DFT results

formula, system, method, remark, result
reaction Ru(tmm)(CO)3* → Ru(CH2C(CH)CH2)(CO)3* + H* on Ru(10-15) precovered with 8.9 NH per nm², "1.69 nm² cell, tmm: trimethylenemethane", r²SCAN+rVV10//rev-vdW-DF2, the same calculation in rev-vdW-DF2 missed its lab check on clean surfaces' barriers, "activation barrier from the adsorbed reactant 1.12 eV; energy of the transition state relative to the gas-phase reactant -1.19 eV; energy of the transition state less that on the clean surface, both relative to the gas 3.50 eV"
the reaction BHOC(CH3)(CHC(CH3)(O))* → acac* + BH* on Ir(100), acac: acetylacetonate, rev-vdW-DF2, this method missed its lab check, activation barrier from the adsorbed reactant 0.69 eV
"loss of one H atom from adsorbed Rh(CH₂CHCH₂)₂ to the Rh(100) surface, leaving Rh(CH₂CHCH₂)(CH₂CHCH)* and H*", -, r²SCAN+rVV10//rev-vdW-DF2, the same calculation in rev-vdW-DF2 missed its lab check, activation barrier from the adsorbed reactant 0.42 eV
reaction MoH2Cp2* → MoHCp2* + H* on Mo(110) precovered with 11.4 H per nm², lateral cell area: 1.75 nm², RPBE//rev-vdW-DF2, "an adsorbate's ring lies on the surface, and has nearly left its metal; an adsorbed state may be short-lived", activation barrier from the adsorbed reactant 0.15 eV